First-principles data

## YAl2N3 (110) surface (Cmc2_1, #36), 5.0 Å thick layer
DFT (LDA) results
remark: doubtful: it includes the strain energy of another functional's geometry
surface energy: 1.86 J/m²

## MgZnO2 (P-4m2, #115)
DFT-HSE06 results
theoretical band gap: 3.67 eV
measured: Mg0.5Zn0.5O (alloy): band gap = 4.5 eV (film, metastable solid solution)

## antiperovskite Ca3PbO (Pm-3m, #221), cadmium-on-lead substitution (CdPb), 1 of 8 replaced
BLYP results
largest spin moment on one atom: 0.000 μB

## YSc2In2N5 (C2/m, #12)
DFT-PBE results
theoretical band gap: 1.42 eV

## rhombohedral Ca3SiO5, sulfur-on-oxygen substitution (SO) (site 1 of 9), 1 of 15 replaced
PBE+D3(BJ) results
theoretical widest gap near the Fermi level: 3.905 eV
theoretical gap between filled and empty levels: 3.905 eV

## GaAlAsSb (11-20) surface (P3m1, #156), 8.3 Å thick layer
DFT-PBE results
ionization energy: 5.00 eV

## MoC (10-10) surface (P6_3/mmc, #194), 5.0 Å thick layer
PW91 results
work function: 4.56 eV
measured: MoC (phase not stated): work function = 3.8 eV

## Pd6Ge2Si (P-62m), (10-10) surface, 11.6 Å film
DFT-PBE results
surface energy: 1.23 J/m²

## MgZn4S5 (11-20) surface (R3m, #160), 5.8 Å thick layer
DFT-PBE results
theoretical band gap: 2.72 eV

## HfSnSeS3 (C2/m)
r²SCAN+rVV10 results
formation energy: -1.13 eV per atom

## monoclinic GaTe, freestanding sheet, 1L
PBE+rVV10L results
ionization energy: 4.97 eV
measured: GaTe (C2/m): ionisation energy = 4.95 eV

## VWN2 (100) surface (Imm2, #44), 8.4 Å thick layer
r²SCAN+SOC results
work function: 4.58 eV

## HfZrNbS6 (Cm, #8), freestanding sheet, 1L
PBE+D3(BJ) results
cleavage energy: 0.47 J/m²

## half-Heusler LiCdAs (110) surface, 8.9 Å thick layer
PBEsol+D3(BJ) results
electron affinity: 3.77 eV

## AuCu2 (P-3m1, #164)
DFT-PBE results
lattice constant a: 2.782 Å
lattice constant c: 6.429 Å
density: 12.49 g/cm³
mean distance to the nearest neighbour: 2.601 Å
shortest distance between two atoms: 2.523 Å

## In4Ga4SeS3Te4, freestanding sheet
DFT (LDA) results
remark: doubtful
electron affinity: 4.20 eV